Relaxed structures from a DFT study of interstitial H near the interface of amorphous SiO2 on β-Ga2O3(010)

They can include metastable forms and reference structures, such as a clean host or a free molecule. Learned potentials proposed many of the starting structures, and made any amorphous part.

A periodic cell (Ga128HO352Si80, charge -1), relaxed in HSE06:
561
Lattice="9.5114 11.2917 0 -14.9839 11.2917 0 0 0 24.9266" pbc="T T T"
O 1.212 3.115 0.09
O -1.516 14.408 0.126
O -6.234 16.44 0.347
O -2.299 2.751 0.421
O -3.481 5.152 0.355
Ga -5.517 5.101 0.546
Ga -2.472 6.771 0.499
O -4.637 10.521 0.533
O 7.612 10.512 0.505
O -5.046 14.032 0.451
Ga -8.261 16.393 0.529
Ga -5.2 18.036 0.464
Ga 0.221 4.554 0.556
Ga -2.516 15.835 0.601
Ga -10.872 12.213 0.673
Ga 1.359 12.184 0.703
O -7.643 7.044 0.797
O 4.598 7.05 0.776
O -3.837 8.099 0.804
O -8.239 9.629 0.812
O 4.009 9.636 0.797
O -8.871 12.658 0.83
O 3.38 12.659 0.83
O -9.738 15.475 0.778
O 2.516 15.473 0.792
O -6.571 19.377 0.761
O 1.125 6.103 0.898
O 0.422 8.758 0.945
O -1.601 17.39 0.893
Ga -6.66 10.404 1.01
Ga 5.59 10.409 0.982
Ga -14.402 11.244 1.004
O -12.764 11.976 1.012
O -2.209 20.068 0.956
Ga -2.191 11.259 1.072
O -0.54 11.968 1.056
Ga 2.878 6.433 1.216
Ga 0.155 17.704 1.228
O -4.236 18.11 2.035
O -1.52 6.825 2.079
O -0.716 4.147 2.156
Ga 0.398 7.467 2.226
Ga -9.33 9.557 2.231
Ga 2.931 9.572 2.225
O -2.256 9.82 2.24
O -3.446 15.424 2.196
Ga -2.318 18.748 2.206
O -4.969 21.102 2.174
O 0.009 1.199 2.307
O -5.321 5.91 2.287
O 6.345 8.95 2.346
Ga -10.531 15.14 2.307
Ga 1.722 15.124 2.318
O -8.066 17.199 2.271
Ga -2.493 3.437 2.391
Ga -6.581 7.227 2.413
Ga 5.663 7.229 2.391
O -5.904 8.95 2.382
O -10.454 10.964 2.36
O 1.786 10.96 2.368
O -2.741 12.502 2.37
Ga -7.892 12.845 2.417
Ga 4.366 12.853 2.406
O -11.201 13.43 2.36
O 1.045 13.418 2.389
O -7.143 14.527 2.383
O 5.108 14.541 2.375
Ga -5.226 14.706 2.412
O 3.169 5.167 2.508
O -9.81 7.728 2.5
O 2.419 7.753 2.482
Ga -3.982 9.09 2.541
O -6.626 11.504 2.523
O 5.631 11.508 2.498
Ga -13.089 13.067 2.475
Ga -0.843 13.057 2.528
O 0.433 16.437 2.519
Ga -6.71 20.385 2.475
Ga 0.282 4.323 3.726
O -2.999 4.841 3.742
Ga -2.366 6.586 3.743
O -5.739 16.129 3.723
Ga -5.099 17.868 3.685
Ga -3.817 21.235 3.695
Ga -1.013 0.91 3.777
O -2.218 2.285 3.82
O 1.532 2.988 3.837
Ga -5.006 4.587 3.776
O 0.868 6.076 3.836
O 0.014 8.509 3.806
O -8.282 9.653 3.841
O 3.973 9.658 3.829
Ga -1.104 9.943 3.768
O 7.832 10.455 3.848
Ga -3.752 12.193 3.846
Ga -2.451 15.597 3.77
Ga -7.74 15.877 3.757
O -1.862 17.352 3.838
O -6.366 19.194 3.837
O -2.706 19.798 3.77
O -7.517 6.949 3.939
O 4.725 6.958 3.919
O -3.639 7.904 3.906
Ga 5.794 10.231 3.931
O -4.432 10.453 3.909
O -12.706 11.7 3.883
O -0.461 11.691 3.928
Ga -10.676 11.978 3.891
Ga 1.577 11.978 3.906
O -8.866 12.614 3.936
O 3.392 12.615 3.922
O -4.962 13.565 3.853
O -1.199 14.266 3.893
O -9.568 15.297 3.886
O 2.683 15.293 3.897
Ga 2.868 6.349 4.01
Ga -6.463 10.23 3.97
Ga 0.14 17.628 4.018
O -0.048 1.104 5.334
O -0.691 4.064 5.268
O -1.463 6.737 5.34
Ga -13.2 13.009 5.345
O -7.223 14.487 5.347
O 5.029 14.504 5.339
O -3.425 15.338 5.309
O -7.967 17.002 5.335
O -4.194 18.021 5.277
Ga -2.368 18.641 5.343
O -4.782 21.014 5.282
Ga -2.523 3.465 5.353
O 3.16 5.125 5.449
O -5.235 5.717 5.353
Ga 5.783 7.063 5.428
Ga 0.362 7.366 5.378
O -9.899 7.634 5.405
O 2.349 7.646 5.404
O -5.897 8.845 5.405
O 6.362 8.847 5.352
Ga -9.27 9.395 5.357
Ga 2.99 9.403 5.352
O -2.059 9.713 5.362
O -10.509 10.748 5.4
O 1.759 10.755 5.408
O 5.617 11.373 5.439
O -2.785 12.38 5.4
Ga 4.412 12.756 5.436
Ga -0.946 12.986 5.41
O -11.222 13.286 5.37
O 1.036 13.278 5.391
Ga -5.254 14.726 5.381
Ga 1.668 15.041 5.43
Ga -10.585 15.05 5.417
Ga -6.619 20.403 5.371
Ga -6.474 7.062 5.459
Ga -3.897 9.107 5.461
O -6.655 11.361 5.483
Ga -7.853 12.745 5.455
O 0.425 16.405 5.457
O -2.272 2.22 6.808
O 1.54 2.887 6.82
Ga 0.325 4.255 6.786
O -3.019 4.742 6.815
O -5.007 13.478 6.831
Ga -2.398 15.506 6.83
O -5.755 16.013 6.804
Ga -5.209 17.787 6.801
O -6.395 19.187 6.819
Ga -3.789 21.163 6.837
Ga -1.053 0.869 6.85
Ga -5.022 4.506 6.875
O 0.902 6.007 6.886
Ga -2.466 6.517 6.886
O -3.668 7.9 6.915
O 0.106 8.472 6.94
O 3.986 9.547 6.894
O -8.296 9.55 6.912
Ga -1.078 9.866 6.935
Ga 5.825 10.132 6.899
O -4.419 10.393 6.937
O 7.846 10.403 6.854
O -0.436 11.629 6.915
O -12.698 11.652 6.878
Ga -10.724 11.904 6.931
Ga -3.772 12.137 6.936
O -8.909 12.491 6.936
O 3.37 12.498 6.92
O -1.187 14.139 6.89
Ga -7.75 15.775 6.851
O -1.838 17.272 6.88
O -2.624 19.758 6.891
Ga 2.919 6.272 6.982
O -7.473 6.855 6.979
O 4.792 6.854 6.954
Ga -6.438 10.124 6.958
Ga 1.546 11.909 6.95
O -9.602 15.203 6.967
O 2.646 15.216 6.978
Ga 0.178 17.545 6.989
Ga -2.507 3.358 8.317
O -0.676 3.973 8.289
Ga -13.21 12.976 8.282
O -7.24 14.36 8.315
O 5.008 14.387 8.317
Ga -5.225 14.587 8.34
O -3.4 15.218 8.331
Ga -6.639 20.374 8.333
O -0.023 0.996 8.368
O -5.147 5.696 8.395
O -9.925 7.565 8.409
O 2.362 7.582 8.411
O -5.93 8.814 8.443
O 6.349 8.813 8.377
Ga -9.322 9.331 8.43
Ga 2.988 9.336 8.436
O 5.589 11.338 8.399
Ga -0.932 12.911 8.373
O -7.872 16.964 8.368
O -4.237 17.907 8.356
Ga -2.394 18.499 8.421
O -4.792 20.924 8.365
O 3.163 5.067 8.457
O -1.513 6.645 8.458
Ga -6.435 7.005 8.526
Ga 5.841 7.001 8.489
Ga 0.344 7.245 8.465
Ga -3.919 9.072 8.466
O -2.064 9.617 8.473
O -10.549 10.709 8.476
O 1.785 10.716 8.478
O -6.708 11.309 8.46
O -2.756 12.257 8.456
Ga -7.946 12.651 8.493
Ga 4.332 12.669 8.471
O 1.056 13.247 8.457
O -11.241 13.265 8.461
O 0.401 16.341 8.466
Ga -10.537 15.047 8.598
Ga 1.701 15.035 8.609
O -2.941 4.59 9.746
O -5.657 15.843 9.742
O -6.454 19.088 9.75
O -2.146 2.13 9.828
O 1.421 2.764 9.793
Ga 0.277 4.193 9.82
Ga 5.833 10.15 9.846
O 7.821 10.373 9.828
O -4.889 13.358 9.839
Ga -0.993 0.76 9.92
Ga -4.898 4.367 9.883
O 0.922 5.894 9.9
O -3.742 7.864 9.927
O 4.003 9.574 9.946
Ga -6.476 10.12 9.923
O -0.426 11.46 9.899
O -1.254 13.999 9.88
Ga -2.426 15.388 9.863
Ga -7.609 15.641 9.851
O -1.871 17.137 9.921
Ga -5.259 17.667 9.86
Ga -3.823 20.979 9.929
Ga 2.908 6.273 9.96
Ga -2.585 6.43 9.961
O -7.497 6.87 9.996
O 4.81 6.864 9.982
O -8.353 9.579 9.955
O -4.465 10.364 9.96
O -12.743 11.471 9.959
Ga -10.815 11.935 9.987
Ga 1.51 11.915 10.005
O -9.012 12.498 9.994
O 3.321 12.478 9.997
Ga 0.128 17.537 9.97
O -2.844 19.475 10.006
O -0.057 8.223 10.059
Ga -1.111 9.702 10.071
Ga -3.686 12.021 10.056
O -9.453 15.4 10.054
O 2.776 15.402 10.059
Ga -13.247 12.939 11.245
O -7.134 14.369 11.189
O 5.128 14.386 11.22
Ga -2.519 3.247 11.293
O 3.509 5.046 11.335
O -9.933 7.499 11.297
O 2.423 7.545 11.303
Ga -0.9 12.789 11.34
Ga -5.259 14.467 11.286
Ga -9.653 17.016 11.345
Ga -6.833 20.001 11.312
O -0.636 3.842 11.408
O -5.054 5.687 11.406
Ga -6.964 5.761 11.379
O -11.414 13.151 11.404
O 0.934 13.17 11.374
O -3.377 15.062 11.437
O 0.747 16.343 11.351
O -7.716 16.987 11.377
O -5.097 20.876 11.371
Ga -4.139 8.913 11.527
Ga -9.281 9.159 11.507
Ga 3.129 9.187 11.544
O 6.359 9.178 11.508
O -2.277 9.584 11.537
O -6.948 11.387 11.495
O 5.439 11.411 11.472
Ga -8.043 12.861 11.542
O 0.048 0.822 11.585
Ga 0.623 7.202 11.649
O -6.048 9.155 11.593
Ga 4.264 12.845 11.552
Ga -2.202 18.37 11.646
O -10.725 10.351 11.741
O 1.725 10.422 11.719
O -2.647 12.127 11.661
O -5.099 17.463 11.663
O -2.447 6.073 11.753
Ga -11.541 14.792 12.185
Ga 0.717 14.781 12.168
O 1.632 3.173 12.53
Si -3.889 6.207 12.509
Si -6.528 17.499 12.457
Si -5.01 22.057 12.477
Si -6.887 10.161 12.608
Si 5.586 10.183 12.567
O -0.582 11.166 12.581
O -1.062 14.411 12.583
O 0.602 5.707 12.742
O 0.08 8.572 12.719
Si -2.308 10.785 12.716
O -2.824 19.743 12.691
Si 0.299 4.16 12.757
Si -2.425 15.347 12.786
O -2.159 16.906 12.783
O -6.826 19.019 12.838
O -2.411 2.355 12.883
O -4.164 7.714 12.902
Si 0.609 10.059 12.894
O -12.986 11.038 12.878
O -5.233 13.615 12.88
O -8.288 9.506 12.951
O 4.194 9.534 12.96
Si -11.751 9.903 12.952
O -3.971 10.432 13.022
O 3.213 12.815 12.996
O -9.126 12.879 12.961
O 5.13 6.245 13.104
O -7.188 6.267 13.141
O 1.906 15.032 13.709
O -10.414 15.052 13.74
O -6.401 16.533 13.74
O -5.979 21.718 13.676
O -3.83 5.247 13.805
O 6.422 10.69 13.826
O -6.273 10.741 13.973
O -0.377 3.511 14.066
O -3.134 14.677 14.071
H -2.079 10.784 14.183
Si 3.009 13.807 14.198
Si -9.26 13.853 14.185
Si -1.701 2.591 14.289
Si 4.55 5.41 14.307
Si -4.479 13.788 14.27
Si 1.821 16.66 14.331
Si -4.73 10.832 14.424
O -11.213 9.936 14.478
O 1.061 10.122 14.463
O -7.913 14.6 14.546
Si 7.786 10.901 14.647
O 4.361 14.493 14.655
O 3.003 5.599 14.764
O 0.271 16.759 14.82
O -4.225 12.299 14.881
O -1.411 1.147 14.993
Si -3.964 4.224 15.027
Si -6.664 15.527 14.966
O -2.626 3.405 15.323
O -5.4 14.612 15.316
O -9.874 13.102 15.447
O 2.314 13.086 15.438
O 1.299 7.584 15.524
O -6.701 5.448 15.579
O -9.472 16.75 15.574
O -1.459 18.734 15.575
O -4.594 9.818 15.674
Si -11.013 9.063 15.82
Si 1.243 9.206 15.785
O 7.684 9.956 15.937
Si 2.316 6.404 16.009
Si -0.428 17.563 16.057
O -7.028 16.309 16.325
O -4.312 4.944 16.422
O -7.094 9.119 16.423
O -7.945 18.723 16.395
O -5.132 7.38 16.477
O 5.174 9.28 16.546
O -9.604 9.502 16.469
O 2.653 9.624 16.459
Si -8.337 17.191 16.632
Si -5.599 5.869 16.683
O -8.689 7.042 16.742
O 3.573 7.166 16.7
Si -5.513 8.926 16.654
Si 6.732 8.958 16.773
O -12.125 9.436 16.939
O 0.128 9.524 16.922
O 1.621 5.341 17.046
O -11.841 12.768 17.047
Si -10.32 13.294 16.969
Si 1.908 13.286 16.97
Si -8.44 8.601 17.112
Si 3.794 8.715 17.131
O 0.391 12.761 17.074
O -1.126 16.521 17.11
O 1.982 14.843 17.419
O -10.247 14.851 17.406
O -9.372 12.466 17.982
O 2.869 12.46 17.974
O -8.837 16.885 18.147
O -6.145 5.591 18.185
O -5.348 9.3 18.198
O 0.839 1.846 18.296
O 6.957 9.109 18.346
O -1.894 13.207 18.317
O -1.689 2.084 18.369
O -3.409 10.991 18.431
O -4.42 13.441 18.386
Si -12.259 9.648 18.54
Si -0.043 9.681 18.526
O 8.824 10.925 18.459
Si -12.621 12.663 18.454
Si -0.389 12.679 18.479
O 5.272 13.249 18.533
O -6.968 13.28 18.533
Si 1.117 5.487 18.603
O -0.489 5.374 18.714
O -8.519 8.619 18.737
Si -9.671 15.626 18.721
Si 2.551 15.609 18.743
Si -1.624 16.732 18.659
O 3.688 8.683 18.752
O -3.233 16.663 18.773
Si -0.479 1.175 18.907
O -12.674 11.145 18.938
Si -3.211 12.522 18.911
O 1.621 6.965 18.964
O -1.182 8.643 18.974
O -0.492 11.16 18.956
O -1.093 18.212 18.977
O -3.91 19.939 19.013
Si -2.945 2.633 19.212
Si -8.431 13.03 19.175
Si 3.806 13.015 19.174
Si -5.685 13.955 19.237
O -2.81 4.235 19.298
Si -4.408 10.007 19.257
Si 7.854 9.959 19.344
O -10.904 9.409 19.384
O 1.304 9.451 19.388
O -5.568 15.557 19.36
O -11.85 13.607 19.505
O 0.399 13.593 19.543
Si -9.85 8.203 19.573
Si 2.358 8.247 19.578
O -8.859 14.539 19.601
O 3.382 14.523 19.606
O 1.65 4.433 19.723
O -10.848 16.09 19.714
O 1.383 16.067 19.749
Si -1.66 5.24 19.823
O -1.105 15.7 19.805
Si -4.403 16.548 19.884
O -2.411 6.629 20.054
O -3.599 8.889 20.06
O -5.134 17.947 20.124
Si -2.166 8.202 20.159
Si -4.852 19.514 20.232
O -6.274 20.234 20.227
Si 3.016 3.746 20.265
O -5.281 10.836 20.331
O 6.939 10.83 20.344
Si 0.273 15.015 20.315
O -8.514 12.021 20.42
O 3.713 12.006 20.42
O -0.542 1.134 20.542
O -3.274 12.456 20.546
O 6.588 13.4 20.745
O -5.668 13.396 20.756
O -9.533 7.869 21.104
O 2.673 7.893 21.104
Si -4.76 12.126 21.185
Si 7.479 12.123 21.185
O -0.984 4.832 21.253
O -3.721 16.138 21.31
O -1.54 8.612 21.585
O -4.161 19.929 21.627
Si -9.22 11.694 21.845
O -10.738 12.232 21.822
O -11.767 14.698 21.834
Si 3.021 11.69 21.855
O 1.499 12.213 21.85
O 0.484 14.679 21.882
O -8.993 10.133 22.177
O 3.252 10.133 22.203
Si -9.356 8.602 22.526
Si 2.882 8.6 22.535
Si -1.136 4.219 22.724
O -4.869 11.859 22.725
O 7.363 11.858 22.723
Si -11.552 13.31 22.747
O -0.276 2.855 22.82
Si 0.691 13.287 22.785
Si -3.875 15.504 22.769
O -2.723 3.872 22.936
O -13.076 12.751 22.94
O -2.994 14.157 22.858
O -8.439 12.543 22.971
O 3.805 12.554 22.968
O -0.834 12.733 22.981
O -5.458 15.129 22.955
Si -1.901 8.718 23.139
O -8.146 7.75 23.24
O 4.103 7.737 23.213
Si -4.603 20.025 23.161
O 1.557 8.43 23.443
O -10.701 8.454 23.411
O -3.431 9.32 23.375
O -6.144 20.612 23.355
Si 0.758 2.115 23.824
O -1.931 7.282 23.824
O -0.833 9.696 23.84
O -4.637 18.574 23.807
Si -1.973 13.402 23.866
O -3.574 21.006 23.923
O -8.612 17.543 24.04
O -0.803 5.034 24.074
O -5.872 6.257 24.06
O -3.586 16.305 24.145
Si -6.94 7.428 24.236
Si 5.307 7.424 24.213
O -10.917 13.506 24.185
O 1.326 13.481 24.223
O -6.007 8.799 24.304
O 6.244 8.794 24.264
Si -3.23 3.763 24.44
Si -11.525 9.444 24.45
Si 0.689 9.421 24.448
Ga 7.468 12.268 24.448
Si -7.965 12.887 24.429
Si 4.28 12.897 24.427
O -7.483 14.462 24.407
O 4.767 14.473 24.4
O -0.146 0.889 24.498
O -10.696 10.787 24.468
O 1.526 10.759 24.497
O -2.891 12.188 24.543
Ga -4.785 12.258 24.455
Si -5.969 15.039 24.459
Si -4.439 9.118 24.59
Si -7.173 20.404 24.554
O -6.644 11.966 24.774
O 5.606 11.978 24.765
